| formula | symmetry | theory | result |
|---|---|---|---|
| Heusler Co2HfSn | - | PBEsol+SOC | mean density of states in a window of roughly ±0.2 eV centred on EF 0.395 states/eV per atom; largest single-site spin moment (m_max) 1.051 μ_B; maximum absolute local orbital moment 0.064 μ_B |
| MnRb2S4Sn | I-42m, No. 121 | r2SCAN | total magnetic moment per atom 0.00 Bohr magnetons per atom |